WMoSe4, sheet, +1.5% uniaxial strain along a shortest lattice vector; DFT-PBEsol; electron effective mass m* 0.44 m₀
SnCdO2 [Aem2]; rev-vdW-DF2; D_calc 6.729 g/cm³; mean NN distance 2.187 Å; lattice constant a 10.38 Å; unit-cell parameter b 4.759 Å; c 5.256 Å; ⟨d_NN⟩ (Cd site, 2-fold coordination) 2.238 Å